Computed values

DFT-LDA predicts that an atomically thin sheet of Hf4ZrSTe9 (Cm) (1 layer) has an electron work function of 4.99 eV. r2SCAN meta-GGA predicts that the (100) surface of BaAuZnGa2 (I-4m2) (4.6 Å film) has an electron work function of 3.31 eV. DFT-LDA predicts that the (111) surface of Sc6In2N (Fm-3m) (10.3 Å film) has an electron work function of 4.03 eV. r2SCAN meta-GGA gives a substitutional Al impurity at the Sn site in a sheet of ZrSnS2Se2 (under -0.5% of biaxial strain in its plane, 25% Al) (remark: doubtful) an electron work function of 6.60 eV. GGA-PBEsol predicts that Fe2Ni5(11-20) surface (R-3m) (6.1 Å film) has an electron work function of 4.50 eV. r2SCAN meta-GGA predicts that Nb2Te(1 1 0) surface (C2/m) (10.2 Å film) has an electron work function of 3.72 eV. BEEF-vdW gives MoRuGe4(0 1 0) surface (P2_1/m) (5.2 Å film) an electron work function of 4.70 eV. HISS gives a slab model of the (100) surface of YIr2P2 (about 8 Å thick (on the ordered crystal's own axes), with Rh for the outermost Ir) an electron work function of 4.31 eV. vdW-DF-cx predicts that a slab model of the (11-20) surface of MgScIr2Ga2 (about 9 Å thick, with Al for the outermost Ga) has an electron work function of 4.17 eV. GGA-PBEsol predicts that Br substituting for Se in a sheet of NiSe2 (3.12% Br) has an electron work function of 4.91 eV. r2SCAN meta-GGA predicts that Co4AgAl5(1 1 0) surface (P4/mmm) (6.0 Å film) has an electron work function of 4.78 eV. r2SCAN+D3(BJ) predicts that an atomically thin sheet of HfTiV2Se8 (C2/m) (2 layers) has an electron work function of 5.72 eV.